Calculated properties

CuPt-ordered InGaP2 in R3m (bands: hse06, direction: slowest, kelvin: 300, field: 20, length: 50) was studied in ensemble Monte Carlo (on r2SCAN's valleys corrected by HSE06), where its electron mobility along the field by Monte Carlo, in the slowest direction equals 2500 cm²/(V s).